First-principles data

Calculations on the aqueous cleavage of the Ga-O bond of Ga(OH)2(H2O)-OSn(OH)3 (a cluster model of an oxide of In, Ga, Zn or Sn, such as IGZO or ITO) by acid hydrolysis with H3O⁺ (3 extra explicit H2O, [etchant] = 1 M, hydrolysis pathway) with ωB97M-V/SMD//B3LYP-D4 (remark: this method missed its lab check; a structure keeps a stray imaginary mode; the metal has fewer neighbors than in many solids, so may react far more easily than its film; the metal may hold too few waters; ωB97M-V's barriers on metals are below measured ones; forms with a further bridge, which can be much lower, were left out) yield a gas-phase electronic energy term in the Gibbs free energy barrier ΔG‡ at 25 °C of 92.5 kJ/mol, a continuum solvation term of the activation Gibbs energy ΔG‡ at 25 °C of -45.1 kJ/mol, a zero-point energy contribution to the Gibbs free energy of activation at 25 °C of -3.0 kJ/mol, a thermal correction to ΔH‡ at 25 °C (ZPE not included) of -0.5 kJ/mol and an activation entropy term −TΔS‡ at 25 °C of 0.5 kJ/mol. With ωB97M-V/SMD//B3LYP-D4, we obtain for aqueous-phase Hf–N bond scission by F⁻ in the model cluster HfF3-NHHf(OH)3 for the oxidised surface of hafnium nitride (3 additional explicit waters, etchant concentration 1 mol/L, via initial coordination of the entering group to the metal) (remark: this method missed its lab check; the metal has fewer neighbors than in many solids, so may react far more easily than its film; the metal may hold too few waters; ωB97M-V's barriers on metals are below measured ones; forms with a further bridge, which can be much lower, were left out) a gas-phase electronic energy term in the Gibbs free energy barrier ΔG‡ at 25 °C of 86.0 kJ/mol, a continuum solvation term of the activation Gibbs energy ΔG‡ at 25 °C of -3.2 kJ/mol, a zero-point energy contribution to the Gibbs free energy of activation at 25 °C of 5.5 kJ/mol, a thermal correction to ΔH‡ at 25 °C (ZPE not included) of -6.6 kJ/mol and an activation entropy term −TΔS‡ at 25 °C of 15.2 kJ/mol. With ωB97M-V/SMD//B3LYP-D4, we obtain for the aqueous cleavage of the In-As bond of In(OH)2(H2O)-AsH2 (a cluster model of InAs) by HF (no further explicit waters, etchant at 1 mol/L, a path on which the metal first binds the new group) (remark: this method missed its lab check; the metal has fewer neighbors than in many solids, so may react far more easily than its film; the metal may hold too few waters; ωB97M-V's barriers on metals are below measured ones) a gas-phase electronic energy term in the Gibbs free energy barrier ΔG‡ at 25 °C of 148.7 kJ/mol, a continuum solvation term of the activation Gibbs energy ΔG‡ at 25 °C of -27.3 kJ/mol, a zero-point energy contribution to the Gibbs free energy of activation at 25 °C of -10.4 kJ/mol, a thermal correction to ΔH‡ at 25 °C (ZPE not included) of -6.3 kJ/mol and an activation entropy term −TΔS‡ at 25 °C of 14.2 kJ/mol. With ωB97M-V/SMD//B3LYP-D4, we obtain for the aqueous cleavage of the Ge-Si bond of Ge(OH)2-Si on an edge of a ten-atom cage cut from silicon and capped with H, as on a (100) face, with Si elsewhere (a cluster model of SiGe) by OH⁻ (3 additional explicit water molecules, 1 M etchant, associative mechanism) (remark: this method missed its lab check; ωB97M-V's barriers for Ge and SiGe are far above those from measured etch rates) a gas-phase electronic energy term in the Gibbs free energy barrier ΔG‡ at 25 °C of -109.1 kJ/mol, a continuum solvation term of the activation Gibbs energy ΔG‡ at 25 °C of 116.8 kJ/mol, a zero-point energy contribution to the Gibbs free energy of activation at 25 °C of 0.3 kJ/mol, a thermal correction to ΔH‡ at 25 °C (ZPE not included) of -2.7 kJ/mol and an activation entropy term −TΔS‡ at 25 °C of 61.0 kJ/mol. Calculations on the aqueous cleavage of the Ga-N bond of GaF2(H2O)-NHGa(OH)2(H2O) (a cluster model of GaN) by HF (3 further explicit waters, etchant at 1 mol/L, a path on which the metal first binds the new group) with ωB97M-V/SMD//B3LYP-D4 (remark: this method missed its lab check; the metal has fewer neighbors than in many solids, so may react far more easily than its film; the metal may hold too few waters; ωB97M-V's barriers on metals are below measured ones; forms with a further bridge, which can be much lower, were left out) yield a gas-phase electronic energy term in the Gibbs free energy barrier ΔG‡ at 25 °C of 48.9 kJ/mol, a continuum solvation term of the activation Gibbs energy ΔG‡ at 25 °C of 10.8 kJ/mol, a zero-point energy contribution to the Gibbs free energy of activation at 25 °C of -4.4 kJ/mol, a thermal correction to ΔH‡ at 25 °C (ZPE not included) of -0.8 kJ/mol and an activation entropy term −TΔS‡ at 25 °C of 2.7 kJ/mol. With ωB97M-V/SMD//B3LYP-D4, we obtain for Ta–O bond cleavage in TaO(OH)2-OTaO(OH)2 (a cluster model of Ta2O5) by HF in aqueous solution (explicit solvation +1 H₂O, etchant 1 mol·L⁻¹, initial binding of the incoming group at the metal) (remark: this method missed its lab check; the metal has fewer neighbors than in many solids, so may react far more easily than its film; the metal may hold too few waters; ωB97M-V's barriers on metals are below measured ones; forms with a further bridge, which can be much lower, were left out) a gas-phase electronic energy term in the Gibbs free energy barrier ΔG‡ at 25 °C of 39.3 kJ/mol, a continuum solvation term of the activation Gibbs energy ΔG‡ at 25 °C of 25.2 kJ/mol, a zero-point energy contribution to the Gibbs free energy of activation at 25 °C of -5.7 kJ/mol, a thermal correction to ΔH‡ at 25 °C (ZPE not included) of -1.1 kJ/mol and an activation entropy term −TΔS‡ at 25 °C of 0.6 kJ/mol. With ωB97M-V/SMD//B3LYP-D4, we obtain for oxidation by aqueous HO2⁻ of the Ge–Ge bond in germanium modeled as a GeH2(GeH3)–GeH3 cluster (one-step oxidation, [etchant] = 1 M, 6 extra explicit H2O) (remark: this method missed its lab check; probably too high, as this functional overestimates saddles with a long O-O bond; ωB97M-V's barriers for Ge and SiGe are far above those from measured etch rates) a gas-phase electronic energy term in the Gibbs free energy barrier ΔG‡ at 25 °C of 13.3 kJ/mol, a continuum solvation term of the activation Gibbs energy ΔG‡ at 25 °C of 56.6 kJ/mol, a zero-point energy contribution to the Gibbs free energy of activation at 25 °C of 3.2 kJ/mol, a thermal correction to ΔH‡ at 25 °C (ZPE not included) of 3.9 kJ/mol and an activation entropy term −TΔS‡ at 25 °C of 46.7 kJ/mol. Calculations on Si–C bond cleavage in SiF3-CH2CH2SiH3 (SiC or SiCO cluster model) via acid hydrolysis with H3O⁺ in water (3 additional explicit water molecules, 1 M etchant, associative mechanism) with ωB97M-V/SMD//B3LYP-D4 (remark: this method missed its lab check; probably too high, as the hydronium must stay beside the bond) yield a gas-phase electronic energy term in the Gibbs free energy barrier ΔG‡ at 25 °C of 187.2 kJ/mol, a continuum solvation term of the activation Gibbs energy ΔG‡ at 25 °C of -71.5 kJ/mol, a zero-point energy contribution to the Gibbs free energy of activation at 25 °C of 4.5 kJ/mol, a thermal correction to ΔH‡ at 25 °C (ZPE not included) of -7.0 kJ/mol and an activation entropy term −TΔS‡ at 25 °C of 68.8 kJ/mol. With ωB97M-V/SMD//B3LYP-D4, we obtain for NH2OH-induced Ta-O bond rupture in the TaO(OH)2-OTaO(OH)2 cluster model of Ta2O5 in aqueous media with the reagent's O as the donor atom (3 additional explicit waters, etchant concentration 1 mol/L, via initial coordination of the entering group to the metal) (remark: this method missed its lab check; the metal has fewer neighbors than in many solids, so may react far more easily than its film; the metal may hold too few waters; ωB97M-V's barriers on metals are below measured ones; forms with a further bridge, which can be much lower, were left out) a gas-phase electronic energy term in the Gibbs free energy barrier ΔG‡ at 25 °C of 60.5 kJ/mol, a continuum solvation term of the activation Gibbs energy ΔG‡ at 25 °C of 1.8 kJ/mol, a zero-point energy contribution to the Gibbs free energy of activation at 25 °C of -0.1 kJ/mol, a thermal correction to ΔH‡ at 25 °C (ZPE not included) of -2.3 kJ/mol and an activation entropy term −TΔS‡ at 25 °C of 3.2 kJ/mol. Calculations on the aqueous cleavage of the Si-O bond of Si(OH)2F-OSi(OH)3 (a cluster model of SiO2) by F⁻ (2 further explicit waters, etchant at 1 mol/L, associative path) with ωB97M-V/SMD//B3LYP-D4 (remark: this method missed its lab check) yield a gas-phase electronic energy term in the Gibbs free energy barrier ΔG‡ at 25 °C of 34.4 kJ/mol, a continuum solvation term of the activation Gibbs energy ΔG‡ at 25 °C of 38.0 kJ/mol, a zero-point energy contribution to the Gibbs free energy of activation at 25 °C of -5.5 kJ/mol, a thermal correction to ΔH‡ at 25 °C (ZPE not included) of 0.0 kJ/mol and an activation entropy term −TΔS‡ at 25 °C of -3.9 kJ/mol. With ωB97M-V/SMD//B3LYP-D4, we obtain for Hf–N bond cleavage in HfF3-NHHf(OH)3 (a cluster model of an oxidized hafnium nitride surface) by OH⁻ in aqueous solution (3 extra explicit H2O, [etchant] = 1 M, hydrolysis pathway) (remark: this method missed its lab check; the metal has fewer neighbors than in many solids, so may react far more easily than its film; the metal may hold too few waters; ωB97M-V's barriers on metals are below measured ones; forms with a further bridge, which can be much lower, were left out) a gas-phase electronic energy term in the Gibbs free energy barrier ΔG‡ at 25 °C of 61.0 kJ/mol, a continuum solvation term of the activation Gibbs energy ΔG‡ at 25 °C of 16.4 kJ/mol, a zero-point energy contribution to the Gibbs free energy of activation at 25 °C of 3.9 kJ/mol, a thermal correction to ΔH‡ at 25 °C (ZPE not included) of -3.1 kJ/mol and an activation entropy term −TΔS‡ at 25 °C of 7.1 kJ/mol. With ωB97M-V/SMD//B3LYP-D4, we obtain for the breaking of the Zr-O bond in a cluster model of ZrO2, Zr(OH)F2-OZr(OH)3, on reaction with HF2⁻ in the aqueous phase (3 additional explicit waters, etchant concentration 1 mol/L, via initial coordination of the entering group to the metal) (remark: this method missed its lab check; the metal has fewer neighbors than in many solids, so may react far more easily than its film; the metal may hold too few waters; ωB97M-V's barriers on metals are below measured ones; forms with a further bridge, which can be much lower, were left out) a gas-phase electronic energy term in the Gibbs free energy barrier ΔG‡ at 25 °C of 48.6 kJ/mol, a continuum solvation term of the activation Gibbs energy ΔG‡ at 25 °C of -0.2 kJ/mol, a zero-point energy contribution to the Gibbs free energy of activation at 25 °C of -4.0 kJ/mol, a thermal correction to ΔH‡ at 25 °C (ZPE not included) of -1.2 kJ/mol and an activation entropy term −TΔS‡ at 25 °C of 2.5 kJ/mol. With ωB97M-V/SMD//B3LYP-D4, we obtain for the aqueous cleavage of the Si-N bond of Si(OH)3-NHSiH3 (a cluster model of silicon nitride) by OH⁻ (no further explicit waters, etchant at 1 mol/L, associative path) (remark: this method missed its lab check; with so few waters the barrier may be far off; ωB97M-V's Si-N barriers are far below those from measured etch rates) a gas-phase electronic energy term in the Gibbs free energy barrier ΔG‡ at 25 °C of 9.4 kJ/mol, a continuum solvation term of the activation Gibbs energy ΔG‡ at 25 °C of 54.3 kJ/mol, a zero-point energy contribution to the Gibbs free energy of activation at 25 °C of -0.2 kJ/mol, a thermal correction to ΔH‡ at 25 °C (ZPE not included) of -4.6 kJ/mol and an activation entropy term −TΔS‡ at 25 °C of 11.3 kJ/mol. With ωB97M-V/SMD//B3LYP-D4, we obtain for the aqueous cleavage of the Si-Si bond of SiHF-Si on an edge of a ten-atom cage cut from silicon and capped with H, as on a (100) face (a cluster model of silicon) by HF with H3O⁺ (3 further explicit waters, etchant at 1 mol/L, its parts already together, associative path) (remark: this method missed its lab check; B3LYP-D4 and ωB97M-V disagree, so the saddle may be misplaced) a gas-phase electronic energy term in the Gibbs free energy barrier ΔG‡ at 25 °C of 88.9 kJ/mol, a continuum solvation term of the activation Gibbs energy ΔG‡ at 25 °C of -47.5 kJ/mol, a zero-point energy contribution to the Gibbs free energy of activation at 25 °C of 3.3 kJ/mol, a thermal correction to ΔH‡ at 25 °C (ZPE not included) of 1.9 kJ/mol and an activation entropy term −TΔS‡ at 25 °C of 53.3 kJ/mol. With ωB97M-V/SMD//B3LYP-D4, we obtain for H3O⁺-assisted cleavage of the In–N bond by HF in water for the In(NH2)2(NH3)-NHIn(NH2)2(NH3) cluster model of InN (3 more waters included explicitly, 1 mol dm⁻³ etchant with its components already associated, metal first takes up the new ligand) (remark: this method missed its lab check; the metal has fewer neighbors than in many solids, so may react far more easily than its film; the metal may hold too few waters; ωB97M-V's barriers on metals are below measured ones; forms with a further bridge, which can be much lower, were left out) a gas-phase electronic energy term in the Gibbs free energy barrier ΔG‡ at 25 °C of 107.8 kJ/mol, a continuum solvation term of the activation Gibbs energy ΔG‡ at 25 °C of -22.9 kJ/mol, a zero-point energy contribution to the Gibbs free energy of activation at 25 °C of -3.6 kJ/mol, a thermal correction to ΔH‡ at 25 °C (ZPE not included) of -2.7 kJ/mol and an activation entropy term −TΔS‡ at 25 °C of 7.0 kJ/mol. Calculations on the aqueous oxidation of the Ge-Ge bond of GeH3-GeH3 (a cluster model of germanium) by H2O2 with HF (3 further explicit waters, etchant at 1 mol/L, its parts already together, one-step oxidation) with ωB97M-V/SMD//B3LYP-D4 (remark: this method missed its lab check; B3LYP-D4 and ωB97M-V disagree, so the saddle may be misplaced; probably too high, as this functional overestimates saddles with a long O-O bond; ωB97M-V's barriers for Ge and SiGe are far above those from measured etch rates) yield a gas-phase electronic energy term in the Gibbs free energy barrier ΔG‡ at 25 °C of 123.7 kJ/mol, a continuum solvation term of the activation Gibbs energy ΔG‡ at 25 °C of 7.0 kJ/mol, a zero-point energy contribution to the Gibbs free energy of activation at 25 °C of -7.0 kJ/mol, a thermal correction to ΔH‡ at 25 °C (ZPE not included) of 2.1 kJ/mol and an activation entropy term −TΔS‡ at 25 °C of 44.5 kJ/mol. With ωB97M-V/SMD//B3LYP-D4, we obtain for the aqueous cleavage of the Hf-O bond of Hf(OH)3-OHf(OH)3 (a cluster model of HfO2) by HF (4 further explicit waters, etchant at 1 mol/L, a path on which the metal first binds the new group) (remark: this method missed its lab check; the metal has fewer neighbors than in many solids, so may react far more easily than its film; the metal may hold too few waters; ωB97M-V's barriers on metals are below measured ones; forms with a further bridge, which can be much lower, were left out) a gas-phase electronic energy term in the Gibbs free energy barrier ΔG‡ at 25 °C of 73.9 kJ/mol, a continuum solvation term of the activation Gibbs energy ΔG‡ at 25 °C of -3.4 kJ/mol, a zero-point energy contribution to the Gibbs free energy of activation at 25 °C of -15.0 kJ/mol, a thermal correction to ΔH‡ at 25 °C (ZPE not included) of -1.4 kJ/mol and an activation entropy term −TΔS‡ at 25 °C of 1.2 kJ/mol. Calculations on the aqueous cleavage of the Si-N bond of SiCl(OH)2-NHSiH3 (a cluster model of nitride with leftover Cl) by HO2⁻ (keeping its O-O bond) (3 additional explicit water molecules, 1 M etchant, associative mechanism) with ωB97M-V/SMD//B3LYP-D4 (remark: this method missed its lab check; ωB97M-V's Si-N barriers are far below those from measured etch rates) yield a gas-phase electronic energy term in the Gibbs free energy barrier ΔG‡ at 25 °C of 94.8 kJ/mol, a continuum solvation term of the activation Gibbs energy ΔG‡ at 25 °C of -24.9 kJ/mol, a zero-point energy contribution to the Gibbs free energy of activation at 25 °C of -10.2 kJ/mol, a thermal correction to ΔH‡ at 25 °C (ZPE not included) of -4.5 kJ/mol and an activation entropy term −TΔS‡ at 25 °C of 9.3 kJ/mol. With ωB97M-V/SMD//B3LYP-D4, we obtain for the aqueous cleavage of the Si-O bond of Si(CH3)(OH)2-OSiH3 (a cluster model of a low-k organosilicate) by HF (2 further explicit waters, etchant at 1 mol/L, associative path) (remark: this method missed its lab check) a gas-phase electronic energy term in the Gibbs free energy barrier ΔG‡ at 25 °C of 5.9 kJ/mol, a continuum solvation term of the activation Gibbs energy ΔG‡ at 25 °C of 2.2 kJ/mol, a zero-point energy contribution to the Gibbs free energy of activation at 25 °C of 7.3 kJ/mol, a thermal correction to ΔH‡ at 25 °C (ZPE not included) of -4.7 kJ/mol and an activation entropy term −TΔS‡ at 25 °C of 59.0 kJ/mol. Calculations on hydrolysis of Si-O in the Si(OH)2-O linkage of the Si(OH)2O(SiH2O) ring (cluster model of strained SiO2) by water with NH3 assisting, in aqueous solution (3 additional explicit water molecules, 1 M etchant, associative mechanism) with ωB97M-V/SMD//B3LYP-D4 (remark: this method missed its lab check) yield a gas-phase electronic energy term in the Gibbs free energy barrier ΔG‡ at 25 °C of -42.7 kJ/mol, a continuum solvation term of the activation Gibbs energy ΔG‡ at 25 °C of 2.4 kJ/mol, a zero-point energy contribution to the Gibbs free energy of activation at 25 °C of 9.4 kJ/mol, a thermal correction to ΔH‡ at 25 °C (ZPE not included) of -2.2 kJ/mol and an activation entropy term −TΔS‡ at 25 °C of 55.7 kJ/mol. With ωB97M-V/SMD//B3LYP-D4, we obtain for the breaking of the In-N bond in a cluster model of InN, InCl2(H2O)-NHIn(OH)2(H2O), on reaction with HF2⁻ in the aqueous phase (3 additional explicit waters, etchant concentration 1 mol/L, via initial coordination of the entering group to the metal) (remark: this method missed its lab check; the metal has fewer neighbors than in many solids, so may react far more easily than its film; the metal may hold too few waters; ωB97M-V's barriers on metals are below measured ones; forms with a further bridge, which can be much lower, were left out) a gas-phase electronic energy term in the Gibbs free energy barrier ΔG‡ at 25 °C of 22.5 kJ/mol, a continuum solvation term of the activation Gibbs energy ΔG‡ at 25 °C of 46.4 kJ/mol, a zero-point energy contribution to the Gibbs free energy of activation at 25 °C of -3.4 kJ/mol, a thermal correction to ΔH‡ at 25 °C (ZPE not included) of -3.4 kJ/mol and an activation entropy term −TΔS‡ at 25 °C of 7.2 kJ/mol. Calculations on the cleavage of the Si–N bond of the silicon nitride cluster model SiF3-NHSiH3 by H3PO4 in aqueous solution (no additional explicit waters, 1 M etchant, associative pathway) with ωB97M-V/SMD//B3LYP-D4 (remark: this method missed its lab check; ωB97M-V's Si-N barriers are far below those from measured etch rates) yield a gas-phase electronic energy term in the Gibbs free energy barrier ΔG‡ at 25 °C of 32.2 kJ/mol, a continuum solvation term of the activation Gibbs energy ΔG‡ at 25 °C of 17.0 kJ/mol, a zero-point energy contribution to the Gibbs free energy of activation at 25 °C of -9.7 kJ/mol, a thermal correction to ΔH‡ at 25 °C (ZPE not included) of 2.3 kJ/mol and an activation entropy term −TΔS‡ at 25 °C of -5.9 kJ/mol. With ωB97M-V/SMD//B3LYP-D4, we obtain for Sn–O bond cleavage in SnF3-OSn(OH)3 (a cluster model of SnO2) by F⁻ in aqueous solution (3 additional explicit waters, etchant concentration 1 mol/L, via initial coordination of the entering group to the metal) (remark: this method missed its lab check; rough, as its top isn't a saddle; the metal has fewer neighbors than in many solids, so may react far more easily than its film; the metal may hold too few waters; ωB97M-V's barriers on metals are below measured ones; forms with a further bridge, which can be much lower, were left out) a gas-phase electronic energy term in the Gibbs free energy barrier ΔG‡ at 25 °C of 59.3 kJ/mol, a continuum solvation term of the activation Gibbs energy ΔG‡ at 25 °C of 27.0 kJ/mol, a zero-point energy contribution to the Gibbs free energy of activation at 25 °C of -3.7 kJ/mol, a thermal correction to ΔH‡ at 25 °C (ZPE not included) of 1.2 kJ/mol and an activation entropy term −TΔS‡ at 25 °C of -4.3 kJ/mol. Calculations on the aqueous oxidation of the Ge-Ge bond of GeH-Ge at a corner of a ten-atom cage cut from germanium and capped with H, as on a (111) face (a cluster model of germanium) by HO2⁻ (1 M etchant, +3 explicit H2O, multi-step oxidation) with ωB97M-V/SMD//B3LYP-D4 (remark: this method missed its lab check; ωB97M-V's barriers for Ge and SiGe are far above those from measured etch rates) yield a gas-phase electronic energy term in the Gibbs free energy barrier ΔG‡ at 25 °C of -50.6 kJ/mol, a continuum solvation term of the activation Gibbs energy ΔG‡ at 25 °C of 110.6 kJ/mol, a zero-point energy contribution to the Gibbs free energy of activation at 25 °C of 2.5 kJ/mol, a thermal correction to ΔH‡ at 25 °C (ZPE not included) of 2.0 kJ/mol and an activation entropy term −TΔS‡ at 25 °C of 53.1 kJ/mol. With ωB97M-V/SMD//B3LYP-D4, we obtain for the reaction in which aqueous peracetic acid oxidizes the silicon–hydrogen bond of the SiH(GeH3)2-H cluster model for SiGe (one-step oxidation, [etchant] = 1 M, 3 extra explicit H2O) (remark: this method missed its lab check) a gas-phase electronic energy term in the Gibbs free energy barrier ΔG‡ at 25 °C of 133.5 kJ/mol, a continuum solvation term of the activation Gibbs energy ΔG‡ at 25 °C of -34.8 kJ/mol and a zero-point energy contribution to the Gibbs free energy of activation at 25 °C of -4.8 kJ/mol. Calculations on Al–N bond cleavage in AlF2(H2O)-NHAl(OH)2(H2O) (a cluster model of AlN) by HF in aqueous solution (3 additional explicit waters, etchant concentration 1 mol/L, via initial coordination of the entering group to the metal) with ωB97M-V/SMD//B3LYP-D4 (remark: this method missed its lab check; the metal has fewer neighbors than in many solids, so may react far more easily than its film; the metal may hold too few waters; ωB97M-V's barriers on metals are below measured ones; forms with a further bridge, which can be much lower, were left out) yield a gas-phase electronic energy term in the Gibbs free energy barrier ΔG‡ at 25 °C of 36.2 kJ/mol, a continuum solvation term of the activation Gibbs energy ΔG‡ at 25 °C of 30.3 kJ/mol, a zero-point energy contribution to the Gibbs free energy of activation at 25 °C of -13.5 kJ/mol, a thermal correction to ΔH‡ at 25 °C (ZPE not included) of 3.4 kJ/mol and an activation entropy term −TΔS‡ at 25 °C of -9.5 kJ/mol. With ωB97M-V/SMD//B3LYP-D4, we obtain for aqueous etching of the Si–O linkage of the cluster Si(OH)3-OC(O)CH3, a model of deposited SiO2, by OH⁻ anions (3 additional explicit water molecules, 1 M etchant, associative mechanism) (remark: this method missed its lab check) a gas-phase electronic energy term in the Gibbs free energy barrier ΔG‡ at 25 °C of 69.9 kJ/mol, a continuum solvation term of the activation Gibbs energy ΔG‡ at 25 °C of -18.3 kJ/mol, a zero-point energy contribution to the Gibbs free energy of activation at 25 °C of -5.2 kJ/mol, a thermal correction to ΔH‡ at 25 °C (ZPE not included) of -3.4 kJ/mol and an activation entropy term −TΔS‡ at 25 °C of 8.0 kJ/mol. Calculations on HF2⁻/NH4⁺ attack on the Si–O bond of Si(NH2)3–OSiH3 (SiON cluster model) in water (1 M pre-complexed etchant, +3 explicit H2O, associative route) with ωB97M-V/SMD//B3LYP-D4 (remark: this method missed its lab check; probably overstates the barrier, as another protonated group would leave first) yield a gas-phase electronic energy term in the Gibbs free energy barrier ΔG‡ at 25 °C of 57.2 kJ/mol, a continuum solvation term of the activation Gibbs energy ΔG‡ at 25 °C of 54.0 kJ/mol, a zero-point energy contribution to the Gibbs free energy of activation at 25 °C of -14.0 kJ/mol, a thermal correction to ΔH‡ at 25 °C (ZPE not included) of 0.8 kJ/mol and an activation entropy term −TΔS‡ at 25 °C of -2.1 kJ/mol. Calculations on Si–Ge bond cleavage in SiF3-Ge(SiH3)3 (a cluster model of SiGe) by HF in aqueous solution (3 additional explicit water molecules, 1 M etchant, associative mechanism) with ωB97M-V/SMD//B3LYP-D4 (remark: this method missed its lab check; B3LYP-D4 and ωB97M-V disagree, so the saddle may be misplaced; ωB97M-V's barriers for Ge and SiGe are far above those from measured etch rates) yield a gas-phase electronic energy term in the Gibbs free energy barrier ΔG‡ at 25 °C of 57.5 kJ/mol, a continuum solvation term of the activation Gibbs energy ΔG‡ at 25 °C of -48.4 kJ/mol, a zero-point energy contribution to the Gibbs free energy of activation at 25 °C of 4.4 kJ/mol, a thermal correction to ΔH‡ at 25 °C (ZPE not included) of 2.2 kJ/mol and an activation entropy term −TΔS‡ at 25 °C of 46.8 kJ/mol. Calculations on the aqueous oxidation of the Si-P bond of SiH2(OH)-PH2 (a cluster model of phosphorus-doped silicon) by ClO⁻ (1 M etchant, +3 explicit H2O, multi-step oxidation) with ωB97M-V/SMD//B3LYP-D4 (remark: this method missed its lab check; only the oxidant's O transfer was searched, and its Cl transfer may be much faster) yield a gas-phase electronic energy term in the Gibbs free energy barrier ΔG‡ at 25 °C of -80.6 kJ/mol, a continuum solvation term of the activation Gibbs energy ΔG‡ at 25 °C of 62.2 kJ/mol, a zero-point energy contribution to the Gibbs free energy of activation at 25 °C of 11.9 kJ/mol, a thermal correction to ΔH‡ at 25 °C (ZPE not included) of -2.9 kJ/mol and an activation entropy term −TΔS‡ at 25 °C of 57.3 kJ/mol. With ωB97M-V/SMD//B3LYP-D4, we obtain for water attack on cluster-modeled ZrO2 (Zr(OH)3-OZr(OH)3) with Zr-O bond rupture in aqueous solution (microsolvated with 1 extra H2O, in neat H2O, hydrolysis mechanism) (remark: this method missed its lab check; the metal has fewer neighbors than in many solids, so may react far more easily than its film; the metal may hold too few waters; ωB97M-V's barriers on metals are below measured ones; forms with a further bridge, which can be much lower, were left out) a gas-phase electronic energy term in the Gibbs free energy barrier ΔG‡ at 25 °C of 25.9 kJ/mol, a continuum solvation term of the activation Gibbs energy ΔG‡ at 25 °C of 30.2 kJ/mol, a zero-point energy contribution to the Gibbs free energy of activation at 25 °C of -6.1 kJ/mol, a thermal correction to ΔH‡ at 25 °C (ZPE not included) of -1.4 kJ/mol and an activation entropy term −TΔS‡ at 25 °C of 1.6 kJ/mol. Calculations on the aqueous cleavage of the Mo-O bond of MoO2(OH)-OMoO2OH (a cluster model of MoO3) by water (4 further explicit waters, in pure water, hydrolysis) with ωB97M-V/SMD//B3LYP-D4 (remark: this method missed its lab check; the metal has fewer neighbors than in many solids, so may react far more easily than its film; the metal may hold too few waters; ωB97M-V's barriers on metals are below measured ones; forms with a further bridge, which can be much lower, were left out) yield a gas-phase electronic energy term in the Gibbs free energy barrier ΔG‡ at 25 °C of -22.8 kJ/mol, a continuum solvation term of the activation Gibbs energy ΔG‡ at 25 °C of 65.1 kJ/mol, a zero-point energy contribution to the Gibbs free energy of activation at 25 °C of -13.1 kJ/mol, a thermal correction to ΔH‡ at 25 °C (ZPE not included) of -2.0 kJ/mol and an activation entropy term −TΔS‡ at 25 °C of 2.4 kJ/mol.